Calculated properties

With DFT (r2SCAN), we obtain for a self-supporting film (orientation (110), thickness 0.68 nm) of WSi2 [I4/mmm] (slab of 3 atomic layers, ordered Cl adlayer (5.6 atoms/nm²) on the top surface) (remark: magnetic here, unlike the bulk, perhaps spuriously) an electronic density of states D(EF) per atom of the conducting material of 0.483 states/(eV atom).